DFT results

ZnO (zinc oxide) (P3m1), absolute temperature 300 K by DFT-r2SCAN => 50% thermal conductivity accumulation frequency at 100 nm grain size 105 cm-1, 90% thermal conductivity accumulation frequency at 100 nm grain size 201 cm-1
beta-NiO4U, absolute temperature 600 K by r²SCAN+U => 50% thermal conductivity accumulation frequency at 100 nm grain size 84 cm-1, 90% thermal conductivity accumulation frequency at 100 nm grain size 431 cm-1
PSe (C2/m), absolute temperature 600 K by r²SCAN+rVV10 => 50% thermal conductivity accumulation frequency at 100 nm grain size 77 cm-1, 90% thermal conductivity accumulation frequency at 100 nm grain size 150 cm-1
F8SbY (P2_1/m), absolute temperature 300 K by DFT-r2SCAN => 50% thermal conductivity accumulation frequency at 100 nm grain size 51 cm-1, 90% thermal conductivity accumulation frequency at 100 nm grain size 362 cm-1